PET-MAD-S 1.6+D3(BJ) (machine-learned potential) predicts that calcium cadmium iodide (Ca$_{2}$CdI$_{6}$) (C2/m) has a bulk modulus of 14 GPa.
vdW-DF-cx predicts that neutral antisite antimony on the sulfur sublattice (Sb$_{S}$) (next to 1 Cu and 1 S) in Rb$_{2}$Ba$_{3}$Cu$_{2}$Sb$_{2}$S$_{10}$ (C2/m) (38-atom supercell) has a total spin magnetic moment of the cell of 0.998 Bohr magnetons and a largest on-site spin moment of 0.469 Bohr magnetons.
DFT-PBEsol predicts that LaSc$_{2}$Al$_{2}$ intermetallic (P4/mbm) has a frequency of the lowest Γ-point optical mode (negative values denote imaginary frequencies) of 48.22 cm-1.
r2SCAN+rVV10 predicts that CdSn$_{2}$O$_{2}$Br$_{2}$ (C2/m) has a V/N of 22 Å^3/atom.
PBEsol+DMFT gives Cr substituting for Nb in Nb2MoCo (Fm-3m) (1 in 16) a largest long-lived d-shell local moment in the paramagnetic state of 2.371 Bohr magnetons and a largest instantaneous d-electron local moment of 2.990 Bohr magnetons.
MS-B86bl gives NiCu$_{2}$AgAl intermetallic (Pm) (remark: doubtful: it includes the strain energy of another functional's geometry) an E$_{f}$ of 0.1 eV per atom.
r2SCAN+rVV10 gives a neutral missing nickel atom (v$_{Ni}$) in MgPt$_{2}$Ni intermetallic (P4/mmm) (32-atom supercell) a D(E) averaged from about 0.4 eV below to about 0.4 eV above E$_{F}$ of 0.629 states/eV per atom, a spin polarisation near the Fermi level of -37.77 % and a largest on-site spin moment of 0.973 Bohr magnetons.
DFT (LDA) gives LaZr$_{8}$ intermetallic (I4/mmm) (remark: doubtful: it includes the strain energy of another functional's geometry) an E$_{f}$ of 0.1 eV per atom.